First-principles data

When KMoBr6 (space group #166) is calculated with PBEsol+DMFT, the largest lasting moment of a d shell in the paramagnet is 1.002 μB, the largest instantaneous moment of a d shell is 1.909 μB and the mass enhancement of the quasiparticles is 1.774.
We ran LDA on CoPt7 (space group #225) and found that its volume is 14.3 Å³/atom.
We ran HSE06+D3(BJ) on WNb2S2Te4 (space group P3m1) and found that its computed band gap is 0.00 eV.
We ran r²SCAN on Tl4AsP3S8Se8 (space group #5) and found that its hole mass (harmonic mean over directions) is 0.652 m_e.
When Pb3Sn3S2Se4 (space group #164) is calculated with PET-OMat-S (machine-learned potential) (remark: without LO-TO splitting), the highest zone-center phonon frequency is 215 cm-1.
We ran GGA-PBEsol on BaLaFeRuO6 (space group P-42c) (remark: doubtful) and found that its energy relative to the I-4 order is -6.374 meV/atom.
When Mn2Au3 (space group I4/mmm) (+3% biaxial strain in the (001) plane, other dimensions held) is calculated with LDA, the computed band gap is 0.00 eV.
When TaPd6Al (space group #123) is calculated with LDA, the density of states within about 0.2 eV of the Fermi level is 0.125 states/eV per atom.